First-principles data

Q: What does PBEsol ΔSCF on r²SCAN+rVV10 geometries give for a surface Ir atom (bonded to 9 Ir, and to O of the adsorbate; 1.2 Å below the adsorbate-free surface's top heavy atom; one of 2 alike) beside reacted Si(OEt)4 (split into C6H15O3Si (on Ir and O) and C2H5O (on Ir)) on Ir(111)-(2×2) with 0.25 ML of O in fcc sites (coverage 0.98 per nm²) (remark: its lab check passed, but had no case like this; other products may be lower)?
A: The Ir 4f7/2 BE (vs. EF, one-point calibration to experiment) is 60.69 eV and the XPS chemical shift of Ir 4f7/2 from the substrate component is -0.12 eV.